First-principles data

| Crystal | Space group | Method | Result |
|---|---|---|---|
| rhombohedral Nb2Be17 | #166 | r2SCAN meta-GGA | ρλ product 15.3 10⁻¹⁶ Ω m²; product of bulk resistivity and mean free path along the most favourable axis 14.2 10⁻¹⁶ Ω m²; worst-axis ρλ product 15.9 10⁻¹⁶ Ω m²; degree of current spin polarization (negative when minority-spin dominated) 0.00 % |
| rhombohedral ScAl(BO3)2 | #148 | r2SCAN meta-GGA | depth of the in-gap state of the self-trapped hole 2.17 eV; EST (hole) 0.722 eV |
| PbGe7O16 | Immm | r2SCAN meta-GGA | shear modulus μ 122 GPa; elastic modulus (E) 310 GPa |
| monoclinic Y4In2O | #11 | r2SCAN meta-GGA | surface energy for the energetically favored orientation and termination 0.82 J/m²; electron work function for the energetically most favorable surface orientation and termination 3.48 eV |
| Pd3Bi2P | Cmc21 | r2SCAN meta-GGA | atomic volume 19.8 Å³/atom |
| tetragonal Ca4ZnO5 | #79 | r2SCAN meta-GGA | splitting between the lowest and next conduction bands at the conduction band minimum 2.26 eV; smallest separation ΔE_min to the next band for near-edge hole states 0.00 eV; smallest principal effective mass of holes 1.17 m_e; hole effective mass in the heaviest direction 8.56 m_e; splitting between the spin-up and spin-down valence band maxima 0.00 eV; VB1–VB2 splitting at the VBM 0.24 eV |
| monoclinic Co19Si8B4(111) surface | #5 | r2SCAN meta-GGA | energy of hydrogen adsorption with the regularized-restored SCAN (r²SCAN) functional -0.56 eV; r²SCAN adsorption energy of CH3 0.05 eV; ΔE(H*) − ΔE(CH3*) computed with r2SCAN -0.61 eV |
| monoclinic Ga15CrSi16O48 | #8 | PBE0 | atomic volume 11.4 Å³/atom |
| tetragonal BeZnSn2As4 | #82 | HSEsol | calculated band gap Eg 1.21 eV |
| cubic Ca6ZrO8(211) surface | #225 | the study of adsorption in HSE06 (starting from r2SCAN's structures) | HSE06 adsorption energy of H2O -1.05 eV; HSE06 adsorption energy of NH3 -1.16 eV; adsorption energy of H2O relative to that of NH3 at the HSE06 level 0.11 eV |
| TlErTe2 | R-3m | r2SCAN+rVV10 | formation energy per atom -1.22 eV per atom |
| cubic Ag3Sn2Ge3P6 | #217 | r2SCAN meta-GGA | formation energy per atom -0.07 eV per atom |
| rhombohedral SrCu4As2 | #166 | r2SCAN meta-GGA | formation energy per atom -0.41 eV per atom |
| tetragonal Li3Ag2(001) surface | #123 | r2SCAN meta-GGA | energy of hydrogen adsorption with the regularized-restored SCAN (r²SCAN) functional -0.77 eV; energy of sulfur adsorption with the regularized-restored SCAN (r²SCAN) functional -3.53 eV; r2SCAN adsorption energy of H relative to that of S 2.76 eV |
| tetragonal Nb5W3 | #123 | PET-MAD, in a cluster expansion on structures that the potential relaxed and DFT didn't | anti-site defect concentration at T = 1000 K (MLIP-trained CE) 62.4 %; ordering energy from an MLIP-based cluster expansion -8 meV/atom |
| hexagonal Zn2InGaO5 | #194 | HSE06 with spin-orbit coupling where it matters, at 300 K | conduction-band DOS effective mass from HSE06 0.25 m_e |